Simulation summary

DFT (r2SCAN) gives the (310) surface of Ni3GeN (space group Pm-3m) (no spin) (remark: perhaps lowered by a distortion) a surface energy of 0.8 J/m².
DFT (r2SCAN) gives La₄IrCu₂Si₃HCl (space group R3m, No. 160) a volume of 21 Å³ per atom.
DFT (r2SCAN) predicts that the (132) surface of Th2Tc3CoSi4 (space group Ccce) (no spin) has a work function of 4.0 eV.
HSEsol gives Ag₁₆Cd₇PdSi₈Se₂₄S₈ (space group Cm, No. 8) a computed band gap with spin-orbit coupling of 0.93 eV, a density of 5.46 g/cm³ and an energy above competing phases of 51 meV/atom.
DFT (r2SCAN) predicts that alpha-calcium digermanide has a surface energy of the lowest termination of the easiest face of 0.79 J/m² and a work function of the lowest termination of the easiest face of 3.79 eV.
r²SCAN+rVV10 gives a (10-10) slab of Na₃Li₃Sb₂ (space group P-3m1, No. 164) a surface energy of 0.4 J/m².
DFT (r2SCAN) predicts that the (0001) surface of W2TeS3 (space group P3m1) has a surface energy of 0.1 J/m².
r²SCAN, against HSE06's band edges predicts that an interstitial H atom (Hᵢ) in Cu₃ScS₃ (space group R-3, No. 148) has a defect's donor level, below the conduction-band bottom of 0.78 eV, a defect's acceptor level, above the valence-band top of 1.17 eV, a defect's deepest level, from the nearer band edge of 0.78 eV and a formation energy of interstitial H⁺ at the valence-band top of 1.10 eV.
DFT (r2SCAN) predicts that LiMgCuAl (space group F-43m, No. 216) has a shear modulus of 53 GPa and a Young's modulus of 127 GPa.
DFT (r2SCAN) gives Sr₃In (space group Pnma, No. 62) a shear modulus of 9 GPa and a Young's modulus of 24 GPa.
DFT (r2SCAN) predicts that AgInGeS₄ (space group Pnma, No. 62) has a magnetic moment of 0.0 μB per atom.
DFT (r2SCAN) gives a (116) slab of ScZr₂Al (space group I4/mmm, No. 139) a surface energy of 1.7 J/m².